Computed values

Hg₂S₃TeZn₂ (#5) | strained cells' levels (r²SCAN, without spin-orbit coupling) | hole deformation potential Ξh: 2.8 eV
Ag₄BaTe₃ (#63) | HSE | computed VBM–CBM gap: 0.59 eV
Bi₃LaTe₆ (#11) | derived from AMSET without the carriers' screening of phonons (r²SCAN's bands fitted to HSE06's, with spin-orbit coupling), and from the phonons' Boltzmann equation (r²SCAN+rVV10) | ZT_max (n-type, T = 900 K, κph scaled from 300 K): 0.641
CdTe₅Zn₄ (#119), temperature: 300, mass of: Cd, mass: 65.4 | Boltzmann equation in r²SCAN+rVV10, with Cd's mass set to 65.4 | wave-like tunneling fraction of the lattice thermal conductivity at 300 K from the Boltzmann transport equation in r2SCAN with the mass of one element altered: 1.84 % | relative weight of four-phonon processes in the scattering of heat-conducting phonons at 300 K after changing the mass of one atomic species (r2SCAN Boltzmann transport): 27.4 % | κ-weighted median phonon MFP at 300 K with mass substitution on one element (Boltzmann transport, r2SCAN meta-GGA): 171.6 nm | r2SCAN phonon thermal conductivity in the a direction at 300 K from Boltzmann transport theory with one element's mass artificially altered: 9.60 W m-1 K-1 | κL along b at 300 K (r2SCAN, phonon BTE, modified mass for one element): 9.60 W m-1 K-1 | phonon thermal conductivity in the c direction at 300 K from the BTE with r2SCAN force constants and one element assigned a different mass: 6.31 W m-1 K-1
TbPd2Cu3 (P6/mmm) | r²SCAN | mass per unit volume: 9.88 g cm⁻³ | E_hull (compound itself excluded from the hull): 21 meV atom⁻¹ | density of states at the Fermi level: 0.28 per eV per atom
Mn3Al2B2 (Cmmm) | r²SCAN | formation energy: -0.35 eV per atom
CuLa₂RbS₄ (#63) | HSE | computed minimum direct energy gap: 2.10 eV
S₂Sb (#12) | HSE06, on the structure from r²SCAN+rVV10 | optical dielectric constant ε∞ calculated with HSE06: 10.01
AlCuS₄Sn (#74) | r²SCAN+rVV10 | bulk modulus B0: 91 GPa
BaSr4O5 (C2/m) | Boltzmann equation in r²SCAN | wave-like tunneling fraction of the lattice thermal conductivity at 300 K from the Boltzmann transport equation with r2SCAN: 8.62 % | lattice thermal conductivity anisotropy ratio κ_max/κ_min at 300 K (BTE, r2SCAN): 1.55 | lattice thermal conductivity along the least conductive direction at 300 K (r2SCAN): 3.23 W m-1 K-1 | average phonon broadening relative to mode frequency at 300 K from the BTE with the r2SCAN functional: 3.78 % | r2SCAN BTE lattice thermal conductivity at 300 K, averaged over x, y and z: 4.16 W m-1 K-1
LiScO₂ (lithium scandate) (#166) | r²SCAN | formation energy: -3.20 eV per atom
Se₃TeZn₄ (#121) | r²SCAN+rVV10 | modulus of rigidity (G): 28 GPa | Young's modulus E: 74 GPa
Al₁₂InMg₁₆ (#217) | GGA-PBEsol | resistivity ρ at 300 K: 16.8 micro-ohm cm
MgS₃Zn₂ (#36) | r²SCAN | mass per unit volume: 3.38 g cm⁻³ | E_hull (compound itself excluded from the hull): 16 meV atom⁻¹ | E_coh: 3.44 eV per atom
Y₂Ge₂O₇ (yttrium pyrogermanate) (#92), temperature: 300 | r²SCAN | four-phonon scattering rate of heat-carrying phonons normalized to their total rate at 300 K (Boltzmann equation, r2SCAN functional): 10.0 % | r2SCAN BTE mean free path Λ50 at 50% thermal conductivity accumulation at 300 K: 41.2 nm
CsS₂Tb (#194) | r²SCAN | mass per unit volume: 5.04 g cm⁻³ | E_hull (compound itself excluded from the hull): -145 meV atom⁻¹